We ran rev-vdW-DF2 on N absorbed interstitially just under the (110) surface of Mo (least tightly bound of 3 adsorbed N per cell (5.3 per nm²), incorporated at its most favorable site 2.15 to 4.3 Å into the slab, with the others kept on the surface) and found that its N vibrational frequency (lowest of three modes, frozen lattice) is 410 cm-1, its median of the three nitrogen vibration frequencies in the rigid-lattice approximation is 454 cm-1 and its highest of the three vibrational frequencies of N (host atoms fixed) is 759 cm-1.
When the first transition state in the aqueous cleavage of the Si-N bond of Si(OH)2-NH in the ring Si(OH)2NH(SiH2NH)2 (a cluster model of silicon nitride) by OH⁻ (3 further explicit waters, etchant at 1 mol/L, associative path; at this point: Si-O forms) is calculated with ωB97M-V/SMD//B3LYP-D4, the Wiberg bond index (WBI) for the Si-N bond to the departing group is 0.69, the intrinsic atomic orbital partial charge on the central silicon atom is 1.79 e, the intrinsic atomic orbital (IAO) charge of the departing nitrogen is -1.20 e and the Si-O Wiberg bond order (forming bond) is 0.22.
When a Ti substitutional on Hf in ordered Hf0.5Zr0.5O2 [P-1, No. 2] (chemically ordered alloy) is calculated with DD-RSH-CAM (remark: this method missed its lab check on levels), the 0–0 transition energy for hole capture starting from charge state -1 is 4.12 eV, the Franck–Condon relaxation energy on hole trapping by the -1 charge state is 1.11 eV, the ⟨ħω⟩ (h⁺ capture, initial q = -1) is 75 meV, the lower-bound Huang-Rhys factor for capture of a hole by the defect with charge -1 is 14.9, the ΔE_b (classical, nonradiative hole capture, q = -1) is 2.04 eV and the vertical emission energy for radiative hole capture by the -1 state is 3.01 eV.
When the aqueous cleavage of the Si-F bond of Si(OH)3-F by water (helped by F⁻) (3 further explicit waters, etchant at 1 mol/L, associative path) is calculated with LC-ωPBE-D3(BJ)/SMD//B3LYP-D4 (remark: this method missed its lab check; the change with temperature is unreliable), the log10 of the pseudo-first-order Eyring rate constant per bond in s⁻¹ at 80 °C and 1 mol/L etchant is 2.7.
We ran transition-state theory on PBEsol with r2SCAN+rVV10's prefactor on a single copper adatom on tantalum (110) subjected to 3% in-plane biaxial compression (remark: not checked against measurements) and found that its single-path hopping rate in the most favorable direction at 25 °C is 6.5e+06 s⁻¹, its single-path hopping rate in the most favorable direction at 100 °C is 7.6e+07 s⁻¹, its single-path hopping rate in the most favorable direction at 250 °C is 1.2e+09 s⁻¹ and its single-path hopping rate in the most favorable direction at 400 °C is 5.9e+09 s⁻¹.
When perovskite-type BaTiO3 ((001) thin film, -3% in-plane biaxial strain, P4mm, pseudocubic setting with a ≤ b, single domain, clamped cell, 0 K) is calculated with r2SCAN+rVV10 with PBEsol's Born charges and ε∞ (remark: this method missed its lab check; the cell is polar, so this may be a frozen ferroelectric's response; r2SCAN+rVV10 missed a lab check of how strain shifts anatase's soft mode), the induced OOP polarization at 1 MV/cm (dielectrically softer sense) is 1.59 μC/cm2 and the out-of-plane energy storage density at 1 MV/cm (softer polarity) is 0.80 J/cm³.
We ran HSE06 ΔSCF on r2SCAN geometries on Bi on Si's site next to Zn on Si's site in diamond cubic Si [Fd-3m] (charge -1, atom: Si with 1 Zn at 2.32 Å and 3 Si at 2.33 to 2.34 Å, 2.3 Å from the defect) (remark: such values missed their lab check; one k-point can split like atoms by about 0.3 eV; the frozen core may make Si's shifts 10 to 20% too large) and found that its Si 2p core-electron binding energy shift (ΔCEBE) relative to the pristine lattice is -1.00 eV.
We ran DD-RSH-CAM on a Cu substitutional on Si in ordered Ge0.25Si0.75 [P-4m2, No. 115] (chemically ordered alloy, 2g lattice site, coordination shell of 2 Si and 2 Ge with mean radius 2.38 Å) (remark: this charge state isn't settled) and found that its closest copper–silicon distance, charge state +1 is 2.30 Å and its off-center distance of the Cu dopant, charge state +1 is 0.22 Å.
When a Sn substitutional on S in 2H-molybdenum disulphide [P63/mmc, No. 194] is calculated with DD-RSH-CAM, the acceptor level (0/-1) above E_v is 0.65 eV, the acceptor level (0/-1) below E_c is 0.82 eV, the double acceptor level (-1/-2) above E_v is 1.02 eV and the double acceptor level (-1/-2) below E_c is 0.45 eV.
We ran r²SCAN on a Mn substitutional on Sc in scandium trialuminide [Pm-3m, No. 221] (remark: not checked against measurements) and found that its relative formation energy of Mn (most stable site = 0) under extreme Al-rich conditions, at which a native defect forms at no energy cost is 0.00 eV, its relative formation energy of Mn (most stable site = 0) under extreme Sc-rich conditions, at which a native defect forms at no energy cost is 2.25 eV and its formation energy relative to the most stable Mn site, at the midpoint of the chemical potential range is 0.52 eV.
We ran r2SCAN+rVV10 on a vacuum-separated HfO2 (100) slab containing 6 cation planes and constructed from the non-centrosymmetric orthorhombic structure (space group Pca2_1) (polar axis ∥ c, double-sided H2O adsorption at 4 per 25 Å² per face) (remark: not checked against measurements) and found that its formation energy relative to monoclinic P21/c bulk and gas-phase H2O at 0 K is -245.7 meV per cation and its E(parent bulk) − E(monoclinic P21/c bulk) is 44.8 meV per cation.
When a Mg substitutional on Si in α-quartz silicon dioxide (charge -1, spin 1/2, about C1 symmetry, nucleus: O with 1 Si at 1.57 Å and 1 Mg at 1.88 Å, 2.76 Å from the atom with the most spin) is calculated with HSE06 (remark: HSE06, which gave the structure, may spread the hole too far), the p-orbital spin population in the atom's PAW sphere is 0.138 electrons.